| Compound | Space group | System | Method | Remark | Result |
|---|---|---|---|---|---|
| zinc-blende MnSe(100) surface | - | a half-occupied layer of Mn termination above Se, from the bulk band edges | DFT-r2SCAN | - | EA 5.07 eV |
| β-Ga2O3 | C2/m | C on O's site next to Zr on Ga's site | DFT-HSE06 | - | net spin magnetic moment m$_s$ at defect charge +1 0 μ_B; net spin magnetic moment m$_s$ at defect charge -1 0 μ_B |
| Si$_2$N$_2$O | Cmc2$_1$ | C$_{\mathrm{N}}$–C$_{\mathrm{N}}$ center | DFT-r2SCAN | - | (2+/0) charge transition level above the VBM -0.18 eV; (0/-) charge transition level above the VBM 1.82 eV; (-/2-) charge transition level above the VBM 3.11 eV |
| SrMoO$_4$ | P2$_1$/c | La$_{\mathrm{Sr}}$ | r2SCAN with HSE06 band edges | further charges may be stable | zero-phonon energy for hole capture at a centre of charge 0 4.81 eV; reorganization energy for hole capture by the q = 0 defect 1.23 eV; average vibrational quantum for hole capture by a center of charge 0 67 meV; HR factor S, lower limit (h⁺ capture, charge state 0) 18.4; classical barrier ΔE$_b$ for non-radiative hole capture in the 0 charge state 2.62 eV; PL band maximum ħω_max for radiative capture of a VBM hole in charge state 0 3.58 eV |